Compound & Space group & Theory & Result \\
\hline
Sn$_{3}$Bi$_{2}$ & #71 & r2SCAN+rVV10 & bismuth 6p occupation number per atom 3.1; centre of gravity of the occupied Bi 6p states with respect to the Fermi energy -2.74 eV \\
LaOsRhB2 & F222 & r²SCAN & lanthanum 5d occupation number per atom 1.9; centre of gravity of the occupied La 5d states with respect to the Fermi energy -3.17 eV; lanthanum 4f occupation number per atom 0.2; centre of gravity of the occupied La 4f states with respect to the Fermi energy -2.20 eV; osmium 5d occupation number per atom 6.9; centre of gravity of the occupied Os 5d states with respect to the Fermi energy -3.29 eV \\
LaRu2AsN & Cmcm & r²SCAN & lanthanum 5d occupation number per atom 1.9; centre of gravity of the occupied La 5d states with respect to the Fermi energy -3.10 eV; lanthanum 4f occupation number per atom 0.2; centre of gravity of the occupied La 4f states with respect to the Fermi energy -2.23 eV; ruthenium 4d occupation number per atom 7.0; centre of gravity of the occupied Ru 4d states with respect to the Fermi energy -2.96 eV \\
LuB$_{12}$H$_{12}$ & #15 & r²SCAN & lutetium 5d occupation number per atom 1.9; normalized first moment of the occupied Lu 5d projected density of states about the VBM -4.56 eV; lutetium 4f occupation number per atom 14; normalized first moment of the occupied Lu 4f projected density of states about the VBM -6.54 eV; boron 2p occupation number per atom 2.3; normalized first moment of the occupied B 2p projected density of states about the VBM -6.87 eV \\
Ta$_{4}$CuGe & #124 & r²SCAN & germanium 4p occupation number per atom 3.0; centre of gravity of the occupied Ge 4p states with respect to the Fermi energy -4.36 eV \\
FePS & #10 & r²SCAN & iron 3d occupation number per atom 6.9; centre of gravity of the occupied Fe 3d states with respect to the Fermi energy -2.35 eV; phosphorus 3p occupation number per atom 3.5; centre of gravity of the occupied P 3p states with respect to the Fermi energy -4.12 eV; sulfur 3p occupation number per atom 4.3; centre of gravity of the occupied S 3p states with respect to the Fermi energy -5.14 eV \\
Ag$_{2}$BiSbSe$_{4}$ & #119 & r²SCAN & silver 4d occupation number per atom 9.9; centre of gravity of the occupied Ag 4d states with respect to the Fermi energy -3.66 eV; bismuth 6s occupation number per atom 1.9; centre of gravity of the occupied Bi 6s states with respect to the Fermi energy -11.11 eV; bismuth 6p occupation number per atom 2.3; antimony 5s occupation number per atom 1.9 \\
Ce2Ir5B2 & R-3m & r²SCAN & boron 2p occupation number per atom 2.5; centre of gravity of the occupied B 2p states with respect to the Fermi energy -5.02 eV \\
Fe$_{5}$Rh$_{2}$Pd$_{2}$ & #12 & r²SCAN & iron 3d occupation number per atom 6.6; centre of gravity of the occupied Fe 3d states with respect to the Fermi energy -3.01 eV; rhodium 4d occupation number per atom 8.4; centre of gravity of the occupied Rh 4d states with respect to the Fermi energy -2.81 eV; palladium 4d occupation number per atom 9.3; centre of gravity of the occupied Pd 4d states with respect to the Fermi energy -3.49 eV \\
RbGaH$_{3}$ & #44 & r²SCAN & rubidium 4p occupation number per atom 6.0; normalized first moment of the occupied Rb 4p projected density of states about the VBM -10.64 eV; gallium 4s occupation number per atom 1.0; normalized first moment of the occupied Ga 4s projected density of states about the VBM -6.21 eV; gallium 4p occupation number per atom 2.2; normalized first moment of the occupied Ga 4p projected density of states about the VBM -1.52 eV \\
K$_{2}$BiInO$_{4}$ & #10 & r²SCAN & potassium 3p occupation number per atom 5.9; normalized first moment of the occupied K 3p projected density of states about the VBM -13.52 eV; bismuth 6s occupation number per atom 1.8; normalized first moment of the occupied Bi 6s projected density of states about the VBM -8.72 eV; bismuth 6p occupation number per atom 1.4; normalized first moment of the occupied Bi 6p projected density of states about the VBM -4.00 eV \\
Au$_{5}$Zn$_{2}$Al$_{2}$ & #12 & r²SCAN & gold 5d occupation number per atom 9.7; centre of gravity of the occupied Au 5d states with respect to the Fermi energy -5.27 eV; zinc 3d occupation number per atom 10; centre of gravity of the occupied Zn 3d states with respect to the Fermi energy -7.96 eV; aluminum 3p occupation number per atom 2.7; centre of gravity of the occupied Al 3p states with respect to the Fermi energy -4.65 eV \\
YZr2Cu & P4mm & r²SCAN & yttrium 4d occupation number per atom 2.2; centre of gravity of the occupied Y 4d states with respect to the Fermi energy -1.53 eV; zirconium 4d occupation number per atom 3.1; centre of gravity of the occupied Zr 4d states with respect to the Fermi energy -1.50 eV; copper 3d occupation number per atom 9.7; centre of gravity of the occupied Cu 3d states with respect to the Fermi energy -3.44 eV \\
ordered HfGe$_{0.5}$Si$_{0.5}$ & #11 & r²SCAN & silicon 3p occupation number per atom 2.9; centre of gravity of the occupied Si 3p states with respect to the Fermi energy -4.16 eV \\
RbSmMo$_{2}$O$_{8}$ & #60 & r²SCAN & rubidium 4p occupation number per atom 6.0; normalized first moment of the occupied Rb 4p projected density of states about the VBM -8.05 eV; samarium 5d occupation number per atom 1.1; normalized first moment of the occupied Sm 5d projected density of states about the VBM -2.80 eV; molybdenum 4d occupation number per atom 3.4; normalized first moment of the occupied Mo 4d projected density of states about the VBM -3.65 eV \\
TiPd$_{3}$In & #15 & r²SCAN & indium 5p occupation number per atom 2.4; centre of gravity of the occupied In 5p states with respect to the Fermi energy -3.33 eV \\
Ta2Nb5Au & I4/mmm & r²SCAN & tantalum 5d occupation number per atom 4.0; centre of gravity of the occupied Ta 5d states with respect to the Fermi energy -1.69 eV; niobium 4d occupation number per atom 4.3; centre of gravity of the occupied Nb 4d states with respect to the Fermi energy -1.79 eV; gold 5d occupation number per atom 9.4; centre of gravity of the occupied Au 5d states with respect to the Fermi energy -5.71 eV \\
Ca$_{2}$CuBe$_{2}$P$_{3}$ & #194 & r²SCAN & copper 3d occupation number per atom 9.8; centre of gravity of the occupied Cu 3d states with respect to the Fermi energy -4.09 eV; phosphorus 3p occupation number per atom 4.3; centre of gravity of the occupied P 3p states with respect to the Fermi energy -3.92 eV \\
Ca$_{3}$Ni$_{7}$B$_{2}$ & #166 & r²SCAN & nickel 3d occupation number per atom 8.9; centre of gravity of the occupied Ni 3d states with respect to the Fermi energy -1.98 eV; boron 2p occupation number per atom 2.8; centre of gravity of the occupied B 2p states with respect to the Fermi energy -4.29 eV \\
La$_{2}$Mg$_{4}$PdPt & #38 & r²SCAN & platinum 5d occupation number per atom 9.2; centre of gravity of the occupied Pt 5d states with respect to the Fermi energy -3.47 eV \\
Sn$_{4}$GeS$_{6}$ & #9 & r2SCAN+rVV10 & sulfur 3p occupation number per atom 4.6; normalized first moment of the occupied S 3p projected density of states about the VBM -3.03 eV \\
In$_{2}$VF$_{6}$ & #14 & r2SCAN+U & fluorine 2p occupation number per atom 5.6; normalized first moment of the occupied F 2p projected density of states about the VBM -5.99 eV \\
LaMnCoGe$_{2}$ & #119 & r²SCAN & cobalt 3d occupation number per atom 7.8; centre of gravity of the occupied Co 3d states with respect to the Fermi energy -2.06 eV; germanium 4s occupation number per atom 1.4; centre of gravity of the occupied Ge 4s states with respect to the Fermi energy -9.00 eV; germanium 4p occupation number per atom 3.2; centre of gravity of the occupied Ge 4p states with respect to the Fermi energy -2.98 eV \\
Ag$_{3}$Hf$_{3}$S$_{8}$ & #166 & r²SCAN & silver 4d occupation number per atom 9.7; centre of gravity of the occupied Ag 4d states with respect to the Fermi energy -3.54 eV; hafnium 5d occupation number per atom 2.6; sulfur 3p occupation number per atom 4.7; centre of gravity of the occupied S 3p states with respect to the Fermi energy -3.17 eV \\
V2Mo3Cr2 & C2/m & r²SCAN & vanadium 3d occupation number per atom 3.8; centre of gravity of the occupied V 3d states with respect to the Fermi energy -1.78 eV; molybdenum 4d occupation number per atom 5.3; centre of gravity of the occupied Mo 4d states with respect to the Fermi energy -2.67 eV; chromium 3d occupation number per atom 5.1; centre of gravity of the occupied Cr 3d states with respect to the Fermi energy -2.02 eV \\
monoclinic Cl6 Pa1 Sc1 & C2/m, monoclinic & r2SCAN+rVV10 & chlorine 3p occupation number per atom 5.3; normalized first moment of the occupied Cl 3p projected density of states about the VBM -5.32 eV \\
SrRh3Sb2 & C2/m & r²SCAN & rhodium 4d occupation number per atom 8.5; centre of gravity of the occupied Rh 4d states with respect to the Fermi energy -2.28 eV; antimony 5s occupation number per atom 1.6; centre of gravity of the occupied Sb 5s states with respect to the Fermi energy -10.12 eV; antimony 5p occupation number per atom 3.5; centre of gravity of the occupied Sb 5p states with respect to the Fermi energy -3.77 eV \\
Ce$_{3}$Tl$_{5}$ & #63 & r²SCAN & thallium 6p occupation number per atom 1.9; centre of gravity of the occupied Tl 6p states with respect to the Fermi energy -1.92 eV \\
V$_{4}$AuC$_{2}$As & #187 & r²SCAN & vanadium 3d occupation number per atom 3.9; centre of gravity of the occupied V 3d states with respect to the Fermi energy -2.77 eV; gold 5d occupation number per atom 9.6; centre of gravity of the occupied Au 5d states with respect to the Fermi energy -4.75 eV; carbon 2p occupation number per atom 3.3; centre of gravity of the occupied C 2p states with respect to the Fermi energy -4.61 eV \\
La$_{2}$NiScO$_{6}$ & #14 & r2SCAN+U & lanthanum 5d occupation number per atom 1.1; normalized first moment of the occupied La 5d projected density of states about the VBM -2.67 eV; lanthanum 4f occupation number per atom 0.2; normalized first moment of the occupied La 4f projected density of states about the VBM -1.78 eV; nickel 3d occupation number per atom 8.0; normalized first moment of the occupied Ni 3d projected density of states about the VBM -3.31 eV \\
Ca$_{2}$Pd$_{2}$Sn$_{3}$ & #12 & r²SCAN & palladium 4d occupation number per atom 9.4; centre of gravity of the occupied Pd 4d states with respect to the Fermi energy -3.47 eV; tin 5s occupation number per atom 1.5; centre of gravity of the occupied Sn 5s states with respect to the Fermi energy -7.62 eV; tin 5p occupation number per atom 3.1; centre of gravity of the occupied Sn 5p states with respect to the Fermi energy -2.98 eV \\
monoclinic Br6 Cs1 Mo1 & C2/c, monoclinic & r2SCAN+U+rVV10 & cesium 5p occupation number per atom 6.0; normalized first moment of the occupied Cs 5p projected density of states about the VBM -6.71 eV; molybdenum 4d occupation number per atom 4.6; bromine 4p occupation number per atom 5.3; normalized first moment of the occupied Br 4p projected density of states about the VBM -1.77 eV \\